Computed values

Formula & Symmetry & Case & Method & Remark & Result \\
\hline
periclase (MgO) & - & migration of the Li interstitial, path: the lowest for long-range travel, charge +1 & r2SCAN & not checked against measurements & migration energy E$_{m}$ at ΔV/V$_{0}$ = -1.5% (hydrostatic) 1.514 eV; migration energy E$_{m}$ at ΔV/V$_{0}$ = +1.5% (hydrostatic) 1.399 eV; lowest migration barrier over all orientations under -2% biaxial strain in the (001) plane 1.338 eV; lowest migration barrier over all orientations under +2% biaxial strain in the (001) plane 1.047 eV; minimum hopping barrier among orientations at ε = -1% under uniaxial stress σ ∥ [110] 1.437 eV; minimum hopping barrier among orientations at ε = +1% under uniaxial stress σ ∥ [110] 1.325 eV \\
sapphire (Al$_{2}$O$_{3}$) & - & migration of the As interstitial, path: the lowest for long-range travel, charge -1 & r2SCAN & not checked against measurements & migration energy E$_{m}$ at ΔV/V$_{0}$ = -1.5% (hydrostatic) 1.466 eV; migration energy E$_{m}$ at ΔV/V$_{0}$ = +1.5% (hydrostatic) 1.159 eV; migration barrier E$_{m}$ (ε$_{biaxial}$ = -2%, (001) plane) 1.256 eV; migration barrier E$_{m}$ (ε$_{biaxial}$ = +2%, (001) plane) 1.362 eV; minimum hopping barrier among orientations at ε = -1% under uniaxial stress σ ∥ [100] 1.307 eV; minimum hopping barrier among orientations at ε = +1% under uniaxial stress σ ∥ [100] 1.329 eV \\
beta-Ga2O3 & C2/m & Ti migration by the vacancy mechanism, path: the lowest for long-range travel along one line, on Ga's site, paired with a vacancy of Ga, charge -2 & r2SCAN & not checked against measurements & migration energy E$_{m}$ at ΔV/V$_{0}$ = -1.5% (hydrostatic) 2.585 eV; migration energy E$_{m}$ at ΔV/V$_{0}$ = +1.5% (hydrostatic) 2.442 eV; migration barrier E$_{m}$ (ε$_{biaxial}$ = -2%, (001) plane) 2.464 eV; migration barrier E$_{m}$ (ε$_{biaxial}$ = +2%, (001) plane) 2.514 eV; migration energy at -1% strain under uniaxial stress along [100] 2.432 eV; migration energy at +1% strain under uniaxial stress along [100] 2.587 eV \\
ferroelectric orthorhombic HfO$_{2}$ & - & migration of the As interstitial, path: the lowest for long-range travel along one line, charge -1 & r2SCAN & a rival form or path lies close; not checked against measurements & migration energy E$_{m}$ at ΔV/V$_{0}$ = -1.5% (hydrostatic) 0.498 eV; migration energy E$_{m}$ at ΔV/V$_{0}$ = +1.5% (hydrostatic) 0.638 eV; migration barrier E$_{m}$ (ε$_{biaxial}$ = -2%, (001) plane) 0.235 eV; migration energy at -1% strain under uniaxial stress along [100] 0.545 eV; migration energy at +1% strain under uniaxial stress along [100] 0.600 eV \\